Simulation summary

Task: estimate the r²SCAN result for Cu₂GeSe₂S (No. 36).
Answer: hole effective mass along b 1.1 m0, hole eff. mass (c direction) 1.2 m0 and a-axis hole mass m_h,a 1.8 m0

Task: estimate the r²SCAN+U result for copper manganese oxide (Cu₂Mn₂O₇) (No. 15).
Answer: effective mass of holes at an angle of 3° to [101] 8.2 m0, hole effective mass along b 8.2 m0 and effective mass of holes at an angle of 16° to [101̄] 30 m0

Q: What does r²SCAN+U give for Ca₃Fe₂Zr₂SiO₁₂ (No. 142)?
A: The m_h* (ab plane) is 44 m0 and the hole eff. mass (c direction) is 7.9 m0.

Task: estimate the r²SCAN+rVV10 result for C14H22Cl4N4 (P-1).
Answer: effective hole mass along a direction 10 degrees from the crystallographic b axis 4.3 m0, effective mass of holes at an angle of 14° to [101̄] 13 m0 and hole effective mass at 27 degrees from the crystallographic a direction 34 m0

Q: What does r²SCAN give for NdPmO₂Se (No. 156)?
A: The m_h* (ab plane) is 0.63 m0 and the hole eff. mass (c direction) is 3.2 m0.

Task: estimate the r²SCAN result for lithium neodymium rhenium nitride (Li₂NdReN₄) (No. 31).
Answer: hole effective mass along b 0.75 m0, a-axis hole mass m_h,a 0.82 m0 and hole eff. mass (c direction) 6.1 m0

Task: estimate the r²SCAN result for LaHS (P63/mmc).
Answer: m_h* (ab plane) 1.1 m0 and hole eff. mass (c direction) 1.5 m0

Task: estimate the r²SCAN+rVV10 result for FrKNaSb (P-3m1).
Answer: m_h* (ab plane) 2.5 m0 and hole eff. mass (c direction) 4.3 m0

Q: What does r²SCAN give for TlNbB2O6 (Pna21)?
A: The hole effective mass along b is 1.4 m0, the hole eff. mass (c direction) is 2.9 m0 and the a-axis hole mass m_h,a is 4.6 m0.

Task: estimate the r²SCAN+rVV10 result for cesium cadmium chloride (Cs₃CdCl₅) (No. 140).
Answer: m_h* (ab plane) 2.6 m0

Q: What does r²SCAN+rVV10 give for C₂H₈AuClN₄S₂ (No. 15)?
A: The hole eff. mass (c direction) is 0.36 m0, the hole effective mass along b is 7.9 m0 and the hole effective mass perpendicular to the bc plane is 18 m0.

Task: estimate the r²SCAN+rVV10 result for cesium gold plutonium selenide (CsAuPuSe₃) (No. 63).
Answer: hole eff. mass (c direction) 0.78 m0 and a-axis hole mass m_h,a 3.6 m0

Q: What does r²SCAN give for Ag₂GeF₆ (No. 14)?
A: The hole effective mass at 8° from the normal to the ab plane is 6.0 m0, the hole effective mass along b is 14 m0 and the hole effective mass at 8 degrees from the crystallographic a direction is 40 m0.

Task: estimate the r²SCAN result for Li4ZnN3H3 (Imm2).
Answer: a-axis hole mass m_h,a 0.35 m0, hole eff. mass (c direction) 1.3 m0 and hole effective mass along b 4.6 m0

Task: estimate the r²SCAN+rVV10 result for rubidium cerium scandium sulfide (Rb₂CeSc₂S₆) (No. 12).
Answer: a-axis hole mass m_h,a 0.77 m0 and hole effective mass along b 1.1 m0

Q: What does r²SCAN+rVV10 give for zirconium selenide (ZrSe₂) (No. 186)?
A: The m_h* (ab plane) is 0.74 m0 and the hole eff. mass (c direction) is 0.38 m0.

Task: estimate the r²SCAN result for CsBaB3O6 (P321).
Answer: m_h* (ab plane) 1.7 m0 and hole eff. mass (c direction) 6.5 m0

Task: estimate the r²SCAN+U result for BaNiB₂O₅ (No. 1).
Answer: effective mass of holes at an angle of 4° to [11̄1̄] 4.0 m0, effective mass of holes at an angle of 5° to [011̄] 6.9 m0 and effective hole mass along a direction tilted 28° from the normal to the b–c plane 18 m0

Task: estimate the r²SCAN result for cesium thallium fluoride (Cs₂Tl₃F₅) (No. 12).
Answer: hole effective mass along b 1.6 m0, effective hole mass along a direction tilted 15° from the normal to the b–c plane 1.7 m0 and effective hole mass along a direction tilted 15° from the c axis 12 m0

Task: estimate the r²SCAN+rVV10 result for PtO₂(O₂) (No. 12).
Answer: hole effective mass along b 2.8 m0 and a-axis hole mass m_h,a 2.9 m0

Task: estimate the r²SCAN+rVV10 result for Tl₂HfI₅Br (No. 107).
Answer: m_h* (ab plane) 1.1 m0 and hole eff. mass (c direction) 0.62 m0

Q: What does r²SCAN+U give for CoVO4 (Cmcm)?
A: The a-axis hole mass m_h,a is 1.2 m0, the hole eff. mass (c direction) is 3.4 m0 and the hole effective mass along b is 44 m0.

Q: What does r²SCAN+rVV10 give for AlGeTe3 (P-31m)?
A: The m_h* (ab plane) is 0.40 m0 and the hole eff. mass (c direction) is 1.4 m0.

Q: What does r²SCAN+rVV10 give for cesium potassium copper arsenide (Cs₃KCu₂As₂) (No. 6)?
A: The hole effective mass at 19 degrees from the crystallographic a direction is 1.2 m0, the hole effective mass along b is 1.4 m0 and the hole effective mass at 19° from the normal to the ab plane is 4.2 m0.